Crystal  System  Theory  Remark  Result
vacant Si site near the boundary between Si4O5N2 and a Si(001) substrate  Δz = 3.3 Å into Si from interface 2, site with coordination 4 (all Si)  r2SCAN meta-GGA  one site in one model; includes a wider rearrangement of the stack; the carrier is trapped on other atoms nearby; its rebonding leaves an atom further out short of a bond; not converged with the cell's size; a broken-symmetry spin state; the same calculation in HSE06 missed its lab check  Hubbard U of the defect level, U_eff, with q = +1 as the middle charge state 0.45 eV; Hubbard U of the defect level, U_eff, with q = 0 as the middle charge state 0.75 eV; Hubbard U of the defect level, U_eff, with q = -1 as the middle charge state 0.08 eV; Hubbard U of the defect level, U_eff, with q = -2 as the middle charge state 0.66 eV
near-interface V_Ge for HfO2/SiO2 on Si0.75Ge0.25(001) with the in-plane lattice constant of Si  IF 4, lower (001) Si0.75Ge0.25 face against SiO2, depth 3.1 Å in Si0.75Ge0.25, NN: 2 Ge, 2 Si  TASK  one site in one model; not converged with the cell's size; the same calculation in HSE06 missed its lab check  Hubbard U of the defect level, U_eff, with q = +1 as the middle charge state 0.31 eV; Hubbard U of the defect level, U_eff, with q = 0 as the middle charge state 0.44 eV; Hubbard U of the defect level, U_eff, with q = -1 as the middle charge state 0.36 eV
C_i near SiO2 on polar-face 4H-SiC (model 3)  SiO2/4H-SiC(0001) Si-face interface 1, 4.9 Å into the amorphous SiO2, neighbours 1 O, 1 Si at q = +2 and 1 O, 2 Si at q = -1  r2SCAN meta-GGA  one site in one model; a lower electronic state wasn't relaxed; includes a wider rearrangement of the stack; the same calculation in HSE06 missed its lab check  Hubbard U of the defect level, U_eff, with q = -1 as the middle charge state 2.17 eV
H interstitial near the Ge(111) interface with GeO2  1.5 Å deep in the amorphous GeO2 measured from interface #1, number of O bonds 1 for charge +1 e and 1 for charge -1 e  HSE06 hybrid DFT  one site in one model; the H stays a proton, with its electrons on the stack's own atoms; this method missed its lab check  Hubbard U of the defect level, U_eff, with q = 0 as the middle charge state 0.07 eV
Ga-site vacancy close to the interface of SiO2 on the polar GaN faces  GaN side of interface 1, the Ga-face (0001) of GaN facing SiO2, 5.9 Å in, 4 N neighbours  TASK  one site in one model; not converged with the cell's size; an unsure charge correction; the same calculation in HSE06 missed its lab check  Hubbard U of the defect level, U_eff, with q = -1 as the middle charge state 0.53 eV; Hubbard U of the defect level, U_eff, with q = -2 as the middle charge state 0.46 eV
V_P near the interface of pseudomorphic In0.5Ga0.5P on GaAs(001)  In0.5Ga0.5P side of interface 1, d = 3.5 Å, NN = 2 Ga + 2 In  HSE06 hybrid DFT  one site in one model; includes a wider rearrangement of the stack; not converged with the cell's size; this method missed its lab check  Hubbard U of the defect level, U_eff, with q = -2 as the middle charge state -0.05 eV
self-trapped holes (a peroxide at charge +2) in amorphous Ga-Zn oxide (Ga:Zn = 2:1)  mean over sites at the top of the valence band  HSE06 (relaxed in HSE06)  a learned potential made the glass; not checked against measurements, and a related check on crystals missed  effective electron–electron correlation energy U -0.58 eV
N on O's site near the interface of amorphous Al2O3 on amorphous InGa3Zn2O8  0.7 Å into the amorphous Al2O3 from interface 1, at a site bonded to 3 Al  HISS  one site in one model; includes a wider rearrangement of the stack; not converged with the cell's size; an unsure charge correction; its depth differs with its charge; the same calculation in HSE06 missed its lab check  Hubbard U of the defect level, U_eff, with q = +4 as the middle charge state 1.30 eV; Hubbard U of the defect level, U_eff, with q = +3 as the middle charge state -1.96 eV
N vacancy close to the Si3N4/Al0.25Ga0.75N interface for the two polar orientations of Al0.25Ga0.75N  5.5 Å into amorphous Si3N4 from interface 1 (metal-polar Al0.25Ga0.75N(0001)/Si3N4), site bonded to 3 Si  HSE06 hybrid DFT  one site in one model; the defect moves or rebonds away from this site; this method missed its lab check  Hubbard U of the defect level, U_eff, with q = 0 as the middle charge state -1.31 eV
O_i near the a-HfO2/a-SiO2 interface  4.0 Å deep in the amorphous SiO2 measured from interface #1, number of bonds: 2 to O for charge +2 e, 3 to Hf for charge -2 e  HISS  one site in one model; the defect moves or rebonds away from this site; not converged with the cell's size; its depth differs with its charge; the same calculation in HSE06 missed its lab check  Hubbard U of the defect level, U_eff, with q = -1 as the middle charge state -0.94 eV
N on O's site near the interface of SiO2 on Si(001)  at a depth of 0.5 Å in amorphous SiO2 from interface 2, 2-fold coordinated by Si  HISS  one site in one model; includes a wider rearrangement of the stack; the same calculation in HSE06 missed its lab check  Hubbard U of the defect level, U_eff, with q = 0 as the middle charge state 0.84 eV
an O vacancy near the interface of nitrided SiO2 on Si0.75Ge0.25(110) strained to Si  3.4 Å into the amorphous SiO2 from interface 1, at a site bonded to 2 Si  HSE06 hybrid DFT  one site in one model; this method missed its lab check  Hubbard U of the defect level, U_eff, with q = +1 as the middle charge state -1.54 eV
V_Ga near the interface of pseudomorphic Al0.25Ga0.75N on GaN(0001)  GaN side of interface 1, the Ga-face (0001) of GaN facing Al0.25Ga0.75N, 3.6 Å in, 4 N neighbours  TASK  one site in one model; a broken-symmetry spin state; the same calculation in HSE06 missed its lab check  Hubbard U of the defect level, U_eff, with q = 0 as the middle charge state 0.81 eV
Hf-on-Al substitutional defect near the amorphous HfO2/amorphous Al2O3 heterointerface  at a depth of 0.4 Å in amorphous Al2O3 from interface 1, 5-fold coordinated by O  HSE06 hybrid DFT  one site in one model; not converged with the cell's size; this method missed its lab check  Hubbard U of the defect level, U_eff, with q = 0 as the middle charge state 0.05 eV
vacancy on the Ga site near the interface of Al2SiO5 and GaN (0001)  GaN side of interface 1, the Ga-face (0001) of GaN facing Al2SiO5, 6.1 Å in, 4 N neighbours  HISS  one site in one model; the defect moves or rebonds away from this site; not converged with the cell's size; a broken-symmetry spin state; the same calculation in HSE06 missed its lab check  Hubbard U of the defect level, U_eff, with q = +2 as the middle charge state -0.64 eV
interstitial C near the interface of amorphous Al2O3 on amorphous InGaZn4O7  5.7 Å into the amorphous InGaZn4O7 from interface 2, bonded to 3 O at charge +4, bonded to 1 In + 2 O at charge +2  TASK  one site in one model; includes a wider rearrangement of the stack; not converged with the cell's size; an unsure charge correction; its depth differs with its charge; the same calculation in HSE06 missed its lab check  Hubbard U of the defect level, U_eff, with q = +3 as the middle charge state -3.02 eV
interstitial C near the interface of Al2O3 on 4H-SiC(0001)  0.7 Å into the amorphous Al2O3 from interface 1, the Si face, (0001), of 4H-SiC against Al2O3, bonded to 1 C + 3 Si at charge +2, bonded to 4 Si at charge -2  r2SCAN meta-GGA  one site in one model; includes a wider rearrangement of the stack; the defect moves or rebonds away from this site; not converged with the cell's size; its depth differs with its charge; the same calculation in HSE06 missed its lab check  Hubbard U of the defect level, U_eff, with q = 0 as the middle charge state 0.75 eV
near-interface O interstitial at Al2O3 on Al0.25Ga0.75N(0001)  5.9 Å into the Al0.25Ga0.75N from interface 1, the Ga face, (0001), of Al0.25Ga0.75N against Al2O3, bonded to 1 Al + 3 Ga at charge +2, bonded to 1 Al + 2 Ga at charge -2  TASK  one site in one model; its depth differs with its charge; the same calculation in HSE06 missed its lab check  Hubbard U of the defect level, U_eff, with q = -1 as the middle charge state -1.03 eV
a Si vacancy near the interface of Hf0.5Zr0.5O2/SiO2 on Si(001)  7.2 Å into the Si from interface 1, the upper (001) face of Si against SiO2, at a site bonded to 4 Si  r2SCAN meta-GGA  one site in one model; a nearby site is lower; a lower state of another sort isn't counted; the defect moves or rebonds away from this site; the same calculation in HSE06 missed its lab check  Hubbard U of the defect level, U_eff, with q = 0 as the middle charge state 0.26 eV; Hubbard U of the defect level, U_eff, with q = -1 as the middle charge state 0.22 eV
V_Ga near the interface of pseudomorphic In0.5Ga0.5As on InP(001)  5.2 Å from the interface 1 plane, in In0.5Ga0.5As, coordinated to 4 As  r2SCAN meta-GGA  one site in one model; a broken-symmetry spin state; the same calculation in HSE06 missed its lab check  Hubbard U of the defect level, U_eff, with q = -2 as the middle charge state 0.33 eV
interstitial N near the interface of SiO2 on Si3N4  1.2 Å into the amorphous SiO2 from interface 1, bonded to 1 N at charge +3, bonded to 3 Si at charge -3  HSE06 hybrid DFT  one site in one model; the defect moves or rebonds away from this site; its depth differs with its charge; this method missed its lab check  Hubbard U of the defect level, U_eff, with q = 0 as the middle charge state 0.84 eV
O vacancy near the interface of m-ZrO2(001) on a-SiO2  interface 2, 1.8 Å deep in monoclinic ZrO2, 3 bonds to Zr  TASK  one site in one model; not converged with the cell's size; the same calculation in HSE06 missed its lab check  Hubbard U of the defect level, U_eff, with q = +1 as the middle charge state 0.14 eV
V_W near the a-HfO2/1L-WS2 interface  z = 3.1 Å into the ML WS2 from interface 2, site with 6 S nearest neighbours  HSE06+D3(BJ)  one site in one model; includes a wider rearrangement of the stack; not converged with the cell's size; a broken-symmetry spin state; this method missed its lab check  Hubbard U of the defect level, U_eff, with q = +3 as the middle charge state 0.69 eV
a Ga vacancy near the interface of pseudomorphic Al0.5Ga0.5N on GaN(0001)  1.0 Å into the Al0.5Ga0.5N from interface 2, the N face, (000-1), of GaN against Al0.5Ga0.5N, at a site bonded to 4 N  HISS  one site in one model; the defect moves or rebonds away from this site; the same calculation in HSE06 missed its lab check  Hubbard U of the defect level, U_eff, with q = +3 as the middle charge state 0.87 eV
O_i near the a-La2O3/a-SiO2 interface  1.8 Å deep in the amorphous La2O3 measured from interface #1, number of La bonds 4 for charge +2 e and 4 for charge -2 e  HSE06 hybrid DFT  one site in one model; includes a wider rearrangement of the stack; the defect moves or rebonds away from this site; not converged with the cell's size; this method missed its lab check  Hubbard U of the defect level, U_eff, with q = 0 as the middle charge state 1.64 eV; Hubbard U of the defect level, U_eff, with q = -1 as the middle charge state -1.35 eV
Zn_Si close to the interface of the a-SiO2/a-InGaZnO4 heterostructure, model no. 2  at a depth of 5.7 Å in amorphous SiO2 from interface 2, 4-fold coordinated by O  TASK  one site in one model; involves a charge at which the stack's own anions bond to each other; not converged with the cell's size; the same calculation in HSE06 missed its lab check  Hubbard U of the defect level, U_eff, with q = -1 as the middle charge state 0.68 eV
interstitial H near the interface of SiO2 on relaxed Si0.25Ge0.75(001)  1.5 Å into the amorphous SiO2 from interface 2, bonded to 1 O at charge +1, bonded to 1 Si at charge -1  HISS  one site in one model; the H stays a proton, with its electrons on the stack's own atoms; its depth differs with its charge; the same calculation in HSE06 missed its lab check  Hubbard U of the defect level, U_eff, with q = 0 as the middle charge state 0.38 eV
a Si vacancy near the interface of Si2N2O on Si(001)  3.5 Å into the Si from interface 2, at a site bonded to 4 Si  r2SCAN meta-GGA  one site in one model; a nearby site is lower; a lower state of another sort isn't counted; includes a wider rearrangement of the stack; the carrier is trapped on other atoms nearby; not converged with the cell's size; the same calculation in HSE06 missed its lab check  Hubbard U of the defect level, U_eff, with q = -1 as the middle charge state 0.27 eV
nitrogen incorporated in place of oxygen in an amorphous Ga-Zn-O network (Ga-to-Zn ratio of 1 to 1)  site: O, original bonds: O–Ga 1.85 Å, O–Ga 1.89 Å, O–Zn 1.97 Å  HISS  a learned potential made the glass; not checked against measurements, and a related check on crystals missed; a single hole may be bound too weakly; one site in one model; includes a lasting rearrangement of the glass  effective electron–electron correlation energy U 0.31 eV
O_i near Al2O3/Ga-terminated GaAs(001)  2.4 Å into the GaAs from interface 2, the lower cation-terminated (001) face of GaAs against Al2O3, bonded to 1 As + 1 Ga at charge 0, bonded to 4 Ga at charge -2  r2SCAN meta-GGA  one site in one model; its depth differs with its charge; the same calculation in HSE06 missed its lab check  Hubbard U of the defect level, U_eff, with q = -1 as the middle charge state -2.35 eV
nitrogen incorporated in place of oxygen in an amorphous In-Zn-O network (In-to-Zn ratio of 1 to 2)  originally fourfold-coordinated O site, 2.00 Å to Zn, 2.08 Å to In, 2.09 Å to Zn, 2.09 Å to In  HISS  a learned potential made the glass; not checked against measurements, and a related check on crystals missed; a single hole may be bound too weakly; one site in one model; may include the glass's own relaxation; includes a lasting rearrangement of the glass; a lower form of another sort isn't counted  effective electron–electron correlation energy U -0.77 eV
nitrogen incorporated in place of oxygen in an amorphous Ga-Zn-O network (Ga-to-Zn ratio of 5 to 1)  site average (11 sites), 3 Ga around the replaced O  HSE06 hybrid DFT  a learned potential made the glass; not checked against measurements, and a related check on crystals missed; a single hole may be bound too weakly  effective electron–electron correlation energy U 0.04 eV